TlBa2SbO6 (space group R-3) was studied in HSE06, where its calculated VBM–CBM gap equals 1.61 eV.
CdPb3Se4 (space group P4/mmm) (-2% biaxial strain in the (100) plane) was studied in HSE06, where its calculated VBM–CBM gap equals 0.31 eV.
Within mTASK, C9H7N5 (space group P-1) (at 3 GPa) is found to have a calculated VBM–CBM gap of 4.43 eV.
ZnMgPb2Te4 (space group Pmmm) was studied in HSE06, where its calculated VBM–CBM gap equals 0.00 eV.
Within HSE06, Li2Al (space group Cmcm) is found to have a calculated VBM–CBM gap of 0.00 eV.
Within HSE06, BiScO3 (space group Cc) (+1.5% uniaxial strain along [001], other dimensions held) is found to have a calculated VBM–CBM gap of 3.85 eV.
AlCrF6 (space group P4/mmm) (P4/mmm order with 67% unlike pairs) was studied in PBEsol+DMFT, where its calculated VBM–CBM gap equals 4.30 eV.
Within PBEsol, CaH2 (space group Fm-3m) (+1% biaxial strain in the (001) plane, other dimensions held) is found to have a calculated VBM–CBM gap of 0.00 eV.